Computed values

## La2Pd3TiGe4 (C222), Pt substituting for Pd (5-fold site), 1 in 9
r2SCAN results
lattice constant a: 6.073 Å
lattice constant b: 6.074 Å
lattice constant c: 10.73 Å
mean distance from the doped site to its 5 nearest neighbours: 2.534 Å
change in volume per atom: 0.028 %

## PtTe (R-3m), Cl substituting for Te, 1 in 14
SG4 results
remark: doubtful: it includes the strain energy of another functional's geometry
substitution energy: 0.69 eV

## CaIr4Si2 (P42/mnm), neutral Ir vacancy, 28-atom cell
r2SCAN results
density of states within about 0.4 eV of the Fermi level: 0.564 states/eV per atom

## ordered BiInTe2.5S0.5 (Pm, #6)
rVV10 results
volume: 32.7 Å³/atom

## GaNi2Sc4Ge4 (C2/m, #12)
PBEsol results
bulk modulus: 113 GPa

## rock-salt SrS (Fm-3m), (110) surface, 10.6 Å film
MACE-MPA-0 (machine-learned potential) results
surface energy: 0.81 J/m2

## CuIrBa (C2/m, #12), La_Ba, 1 in 12
BEEF-vdW results
density of states within about 0.4 eV of the Fermi level: 0.501 states/eV per atom

## SnMgSr (Pnma, #62)
PBEsol results
energy of formation: -0.61 eV/atom

## Co4PtNi2 (R3m), (11-20) surface, 5.1 Å film
EV93 results
work function: 3.97 eV

## PtAg3 (I4/mmm), (100) surface, 4.0 Å film
vdW-DF3-opt1 results
density of states within about 0.2 eV of the Fermi level: 0.436 states/eV per atom

## Ni3Co3Si4 (Pmm2, #25), Au_Ni (next to 2 Co, 3 Ni and 6 Si), 1 in 12
rMS-RPBEl results
remark: doubtful: it includes the strain energy of another functional's geometry
substitution energy: 0.91 eV

## Zr2Ti3NbN6 (Pm), neutral Zr vacancy (site 2 of 2), 24-atom cell
PBEsol results
density of states within about 0.4 eV of the Fermi level: 0.358 states/eV per atom

## PbMgSe2 (C2/m, #12)
r2SCAN+rVV10 results
calculated smallest direct gap: 1.525 eV

## orthorhombic perovskite GaLaO3, Cd_Ga, 1 in 8
RS-DDH results
calculated widest gap near the Fermi level: 4.343 eV
calculated gap between filled and empty levels: 0.691 eV
net spin moment of the cell: 1 μB
largest spin moment on one atom: 0.196 μB
observed: undoped GaLaO3 (orthorhombic perovskite, Pnma): band gap = 4.4 eV

## Cs2TiSb2 (Ibam), neutral Sb vacancy, 30-atom cell, from the pure elements
r2SCAN+rVV10 results
remark: doubtful: it includes the strain energy of another functional's geometry
defect formation energy: 2.78 eV

## PtHf2Se3Te3 (Cm, #8)
r2SCAN+D3(BJ)+SOC results
remark: doubtful: it includes the strain energy of another functional's geometry
energy of formation: -0.94 eV/atom

## AlGa5N3P3 (Cm, #8), neutral V_Ga (next to 1 N), 36-atom cell, from the pure elements
r2SCAN results
defect formation energy: 3.58 eV

## CrB-type LaGa (Cmcm), (100) surface, 6.7 Å film
PBEsol results
work function: 3.18 eV

## ordered Sc0.2In0.6Ga0.2N (Imm2, #44)
HSE06 results
remark: doubtful: it includes the strain energy of another functional's geometry
energy of formation: -0.37 eV/atom

## chalcopyrite MgSiP2, Y_Mg, 1 in 10
MACE-MPA-0+D3(BJ) (machine-learned potential) results
substitution energy: -0.54 eV

## SnPtTe (Pca2_1, #29)
HSE06 results
calculated band gap: 0.17 eV

## In3GaN2As2 (Cm), neutral In vacancy (next to 1 N), 48-atom cell
r2SCAN50 results
largest spin moment on one atom: 0.359 μB

## CdSbO2Cl (P21/m), (010) surface, 12.0 Å film
r2SCAN results
electron affinity: 3.26 eV

## AuPt3 (Pmmm, #47), (110) surface plane, 11.4 Å film
r2SCAN+SOC results
surface energy: 1.49 J/m2